First-principles data

hybrid DFT (HSE06) predicts that an Al substitutional on La paired with an O vacancy (AlLa–VO) in hexagonal La₂O₃ (P-3m1, #164) (charge -1, spin 1/2, on the O site with 4 La at a mean 2.39 Å, about Cs symmetry, nucleus: La with 7 O at 2.33 to 2.73 Å, 3.85 Å from the atom with the most spin, mean of 2 alike) has a ∫(ρ↑ − ρ↓) dV over the atom's Voronoi cell of 0.005 electrons, a d contribution to the site's PAW-sphere spin magnetisation of 0.003 electrons and a Nf↑ − Nf↓ in the atom's PAW sphere of 0.002 electrons.
DD-PBE0 on HSE06 geometries predicts that W on Ga's site in zinc-blende GaAs (F-43m) (charge 0, spin 1/2, about D2d symmetry, nucleus: Ga with 4 As at 2.45 to 2.46 Å, 8.02 Å from the atom with the most spin, mean of 4 alike) (remark: the ground state is unsure) has a ∫(ρ↑ − ρ↓) dV over the atom's Voronoi cell of 0.002 electrons.
PBEsol on HSE06 geometries predicts that a Ta substitutional on Hf paired with an Y substitutional on Hf (TaHf–YHf) in baddeleyite-type HfO₂ (charge +1, spin 1/2, about C1 symmetry, nucleus: Y with 7 O at 2.16 to 2.37 Å, part of the defect, 2.37 Å from the atom with the most spin) has a ∫(ρ↑ − ρ↓) dV over the atom's Voronoi cell of -0.004 electrons.
hybrid DFT (HSE06) gives a Cl substitutional on C paired with a vanadium substitutional on Si in 4H-SiC (P6₃mc, #186) (4H polytype, charge +1, spin 3/2, on the quasi-cubic site of C and the quasi-cubic site of Si, about Cs symmetry, nucleus: Si with 4 C at 1.88 to 1.90 Å, 5.62 Å from the atom with the most spin) a ∫(ρ↑ − ρ↓) dV over the atom's Voronoi cell of 0.019 electrons, a net s-electron spin within the atom's projector augmented-wave sphere of 0.009 electrons and a l = 1 component of the spin population in the atom's PAW sphere of 0.007 electrons.
r²SCAN on HSE06 geometries predicts that a Ca substitutional on Al paired with a N vacancy (CaAl–VN) in wurtzite AlN (P6₃mc, #186) (charge +1, spin 1/2, about Cs symmetry, nucleus: Al with 4 N at 1.87 to 1.93 Å, 2.97 Å from the atom with the most spin, mean of 2 alike) has a ∫(ρ↑ − ρ↓) dV over the atom's Voronoi cell of 0.003 electrons.
hybrid DFT (HSE06) predicts that a substitutional In dopant paired with a substitutional Se dopant (InSi–SeSi) in diamond cubic Si (Fd-3m, #227) (charge 0, spin 1/2, about C3v symmetry, nucleus: Si with 4 Si at 2.35 to 2.36 Å, 5.82 Å from the atom with the most spin, mean of 3 alike) (remark: probably depends on the cell's size) has a ∫(ρ↑ − ρ↓) dV over the atom's Voronoi cell of 0.004 electrons, a net s-electron spin within the atom's projector augmented-wave sphere of 0.002 electrons and a l = 1 component of the spin population in the atom's PAW sphere of 0.001 electrons.
r²SCAN on HSE06 geometries predicts that a Co substitutional on Si (CoSi) in zinc-blende SiGe (an ordered alloy, charge -1, spin 1, about Cs symmetry, nucleus: Co with 4 Ge at 2.36 to 2.41 Å, part of the defect and with the most spin) has a ∫(ρ↑ − ρ↓) dV over the atom's Voronoi cell of 1.886 electrons.
DD-PBE0 on HSE06 geometries gives a Si substitutional on Hf paired with a Sr substitutional on Hf (SiHf–SrHf) in HfZrO₄ (Pc, #7) (polar orthorhombic phase, Hf and Zr in alternate (001) planes, charge -1, spin 1/2, about C1 symmetry, nucleus: Hf with 7 O at 2.07 to 2.21 Å, 2.14 Å from the atom with the most spin) (remark: this charge is never the stable one) a ∫(ρ↑ − ρ↓) dV over the atom's Voronoi cell of -0.008 electrons.
hybrid DFT (HSE06) predicts that C on O's site next to Y on Zr's site in monoclinic ZrO2 (P21/c) (charge +2, spin 1/2, on the O site with 3 Zr at a mean 2.09 Å, about C1 symmetry, nucleus: Y with 6 O at 2.15 to 2.30 Å and 1 C at 2.67 Å, part of the defect, 2.67 Å from the atom with the most spin) has a ∫(ρ↑ − ρ↓) dV over the atom's Voronoi cell of -0.001 electrons, a l = 1 component of the spin population in the atom's PAW sphere of -0.001 electrons, a d contribution to the site's PAW-sphere spin magnetisation of -0.001 electrons and a Nf↑ − Nf↓ in the atom's PAW sphere of 0.001 electrons.
r²SCAN on HSE06 geometries gives a C substitutional on Si paired with a Ti substitutional on Si (CSi–TiSi) in beta-Si₃N₄ (P6₃/m, #176) (charge -3, spin 1/2, about C1 symmetry, nucleus: Ti with 4 N at 1.91 to 2.07 Å, part of the defect and with the most spin) a ∫(ρ↑ − ρ↓) dV over the atom's Voronoi cell of 0.889 electrons.
PBEsol on HSE06 geometries predicts that a N substitutional on P paired with a S substitutional on P (NP–SP) in cubic GaP (charge 0, spin 1/2, about Cs symmetry, nucleus: Ga with 1 N at 2.03 Å and 3 P at 2.37 to 2.40 Å, 3.33 Å from the atom with the most spin) (remark: this charge is never the stable one) has a ∫(ρ↑ − ρ↓) dV over the atom's Voronoi cell of 0.045 electrons.